Calculated properties

| Crystal | Symmetry | System | Theory | Remark | Result |
|---|---|---|---|---|---|
| Pca2₁ HfO2 with 3.12% Be on cation sites, compensated by vacancies on 1.56% of O sites | - | on a (111) polar-phase template at +2% epitaxial strain, in its own energetically favored orientation, one Hf31BeO63 quasirandom configuration | r²SCAN+rVV10 | - | mean Bader charge of Be 1.76 e; mean Bader charge of Hf 2.73 e; mean Bader charge of O -1.37 e |
| Ni3Si | Pm-3m | Mn replacing Si, chemical potentials bounded by the elemental phases or spontaneous vacancy formation, competing compounds not considered | r2SCAN | not checked against measurements | solution energy (Ni-rich, Mn from bulk Mn) -0.35 eV; solution energy (Si-rich, Mn from bulk Mn) 1.39 eV |
| Mo | Im-3m | ordered alloy with Nb substituting for 1 of 16 Mo atoms, Mo15Nb cell in Pm-3m, no net charge, uniaxial-stress tension in [100], other stress components zero | r2SCAN | - | true tensile stress (at 15% tensile strain) 30.4 GPa; true tensile stress (at 17.5% tensile strain) 28.8 GPa |
| clean Ge(100)-p(2×2) surface with asymmetric dimers | - | C atom (bonded to 2 H and 2 C; one of 2 alike) of intact adsorbed BuSH, coverage 0.78 × 10¹⁴ cm⁻² | PBEsol ΔSCF on r²SCAN+rVV10 geometries | not checked against measurements | core-level C 1s binding-energy shift (relative to C bonded to 2 H and 2 C in gaseous BuSH, the lower in binding energy of 2 such) -0.77 eV |
| rutile GeO2 | P42/mnm | Ni on Ge's site, net spin 0 μB at charge 0 and 1 μB at charge -1 | HSE06 | such values missed their lab check | emission width at 0 K (electron capture at charge 0) 0.64 eV |
| a-In-Zn-O (cation ratio In:Zn = 1:2) | - | O atom (bonded to 2 In and 2 Zn; 3.02 Å from the defect) at an O vacancy holding one H (charge +1; as H on metal; the missing O was bonded to 2 In and 2 Zn; nearest metals Zn at 2.0 Å, In at 2.1 Å, Zn at 2.1 Å, In at 2.5 Å and Zn at 2.9 Å) | HSE06 on r²SCAN geometries | such values missed their lab check; a learned potential made the glass; the sign means little, as η is near 1 | quadrupole coupling C_Q of ¹⁷O 2.97 MHz |
| m-ZrO2 | - | Pt replacing Zr, spin-polarized, total moment 1 μB at charge state +1 and 0 μB at charge state 0 | r2SCAN | the host also self-traps holes; from an extrapolated curve; such barriers missed their lab check, and real ones can be far lower | classical capture barrier from the configuration-coordinate curves (hole capture at charge 0) 0.03 eV; Marcus capture barrier (hole capture at charge 0) 0.03 eV |
| interstitial O2 molecule in a-InGaO with In:Ga = 3:1 | - | - | r2SCAN | a learned potential made the glass; not checked against measurements, and a related check on crystals missed | standard deviation over sites beside voids of the effective correlation energy U 0.22 eV |